Compound	System	Theory	Remark	Result
amorphous TiO2 with 4.1 OH per nm²	reaction [C2H5O]* + MoO2Cl2 → Cl* + [C2H5O]MoO2Cl at a full inhibitor layer of ethanol (bound by EtOH + OH* → C2H5O* + H2O; 4.1 per nm²), 1.46 nm² cell, gas at 10 Pa	transition-state theory on HSE06-D3(BJ)//r2SCAN+rVV10	not checked against measurements; in the adsorbed product the ligand only bridges to the surface; one patch of a glass that a learned potential made; with estimated vibrations	Arrhenius activation energy of desorption of the gaseous product (400 °C) 0.90 eV; log10 of the rate constant of desorption of the gaseous product in s⁻¹ (400 °C) 12.3
non-crystalline InGaZnO₄	O atom (neighbours Ga at 1.83 Å (which has 4 O), Zn at 1.89 Å (4 O), Zn at 2.20 Å (4 O), In at 2.30 Å (6 O); 2.82 Å from the defect) at an O vacancy holding two H (charge +1; as two H on metals; the missing O was bonded to 1 Ga and 2 Zn; nearest metals Zn at 1.7 Å, Zn at 2.6 Å, Ga at 3.5 Å, Zn at 3.5 Å and Zn at 3.5 Å)	r2SCAN meta-GGA	a learned potential made the glass; this form is never the stable one in HSE06	net s spin on the atom (in its PAW sphere) 0.003 electrons; net p spin on the atom (in its PAW sphere) 0.039 electrons